DFT results

An H atom (neighbours Ga at 1.72 Å (which has 4 O), In at 1.97 Å (4 O); nearest O at 2.45 and 2.48 Å) at interstitial H (charge -1; as H on metal; nearest metals Ga at 1.7 Å, In at 2.0 Å, In at 2.7 Å, Ga at 3.1 Å and Ga at 3.1 Å) in a-InGaZnO4 cooled at a rate of 270 × 10¹² K/s was studied in r2SCAN meta-GGA (remark: such values missed their lab check, which had only other elements; a learned potential made the glass; usually not the lowest form at this charge), where its quadrupole coupling C_Q of ²H equals 0.072 MHz and its field-gradient asymmetry η equals 0.06.